Calculations on the recoil ejection of H from the surface of H/Si(111) with one H atop every surface Si atom (kick 50° from the outward normal at a random open azimuth to the H atom, which has 1 H-Si bond to the surface and is outermost, 1.15 nm² cell at 0 K) with r²SCAN molecular dynamics (remark: not checked against measurements) yield an outward kinetic energy of the emitted hydrogen atom far from the surface, estimated for a recoil of 4.932 eV of 0.08 eV, an outward kinetic energy of the emitted hydrogen atom far from the surface, estimated for a recoil of 6.222 eV of 0.53 eV and an outward kinetic energy of the emitted hydrogen atom far from the surface, estimated for a recoil of 8.103 eV of 1.24 eV.
Calculations on the recoil ejection of H from the surface of H-terminated Si0.5Ge0.5(100)-(2×1) (one H per dimer atom) after addition of 1.6 HF per nm² (kick along the outward normal to the H atom, which has 1 H-Ge bond to the surface and is outermost, 1.22 nm² cell at 0 K) with r²SCAN molecular dynamics (remark: not checked against measurements) yield an outward kinetic energy of the emitted hydrogen atom far from the surface, estimated for a recoil of 3.326 eV of 0.09 eV and an outward kinetic energy of the emitted hydrogen atom far from the surface, estimated for a recoil of 4.741 eV of 1.53 eV.